Computed values

Compound	Case	Theory	Remark	Result
Ru(0001) with 4.0 Cl/nm² on the terrace	etch step *RuO3 + *Cl → RuO3Cl(g) (the Ru is an adatom, and takes Cl from the terrace), simulation cell with a 1.01 nm² cross-section parallel to the surface	r2SCAN+rVV10	not checked against measurements; the open-shell product is less sure; the product is barely a minimum	reaction energy of the product desorption step 5.42 eV
α-quartz SiO2(0001) with 9.7 geminal silanols per nm²	etch step (*O)SiF3 + NH3(g) → *OH + SiF3(NH2)(g) (NH3 breaking the last Si-O back bond; once the site has reacted with 1 HF), 1.44 nm² cell	RPBE//r2SCAN+rVV10	not checked against measurements; a better way to the gas may need less	energy required to desorb the volatile reaction product 0.23 eV
hydroxylated HfO2 (monoclinic) (-111), 2.3 terminal + 2.3 bridging OH/nm^2	reaction O-H* + Ti(OiPr)4 → O-Ti(OiPr)3* + iPrOH (first ligand exchange), cell cross-section 1.31 nm² parallel to the surface	ωB97M-V//r2SCAN+rVV10	not checked against measurements; includes a rearrangement after desorption	E_des (product) -0.27 eV
non-crystalline Si3N4 with areal densities of 4.3 fluorine atoms/nm² and 4.3 NH groups/nm²	etch step (*N)2SiF2 + HF(g) + H2O(g) → (*N)SiF3 + *NH + H2O(g) (HF breaking the Si-N back bond, with H2O as the proton's relay; once the site has reacted with 1 HF), at the Si atom initially bonded to two F (1.58, 1.58 Å) and two N (1.72, 1.74 Å), 1.72 Å bond cleaved, 1.16 nm² surface cell	r2SCAN+rVV10	not checked against measurements; a better way to the gas may need less; its edge-sharing tetrahedra may be unusually reactive; one patch of a glass that a learned potential made; one site of one small amorphous model; the surface is metastable, as it has a lower form	energy required to desorb the volatile reaction product 0.51 eV
Si(100)-(2×1) slab fully H-capped at the dimers, one H per dimer atom	etch step (*Si)2(*SiH)SiF + HF(g) + HF(g) → (*Si)2SiF2 + *SiH2 + HF(g) (HF breaking the Si-Si dimer bond, with a second HF as the proton's relay), simulation cell with a 1.18 nm² cross-section parallel to the surface	ωB97M-V//r2SCAN+rVV10 with a CCSD(T) cluster correction	not checked against measurements; a better way to the gas may need less; other bonds change too; the product probably lies well above its usual form	reaction energy of the product desorption step 0.24 eV
OH-terminated β-Ga2O3(010) with 5.8 terminal OH/nm² plus 5.8 bridging OH/nm²	reaction O-H* + Sn(tBu)(NMe2)3 → O-Sn(tBu)(NMe2)2* + HNMe2 (first ligand exchange), cell cross-section 1.37 nm² parallel to the surface	RPBE//r2SCAN+rVV10	not checked against measurements; includes a rearrangement after desorption; other bonds change too	E_des (product) -0.99 eV
AlN (10-10) surface, no adsorbates	etch step *NH2 + *NH → *N + NH3(g) (NH3 forming from NH2 and a neighbouring NH; once the site has reacted with 3 HF), simulation cell with a 0.93 nm² cross-section parallel to the surface	rev-vdW-DF2//r2SCAN+rVV10	not checked against measurements; a better way to the gas may need less	reaction energy of the product desorption step 1.89 eV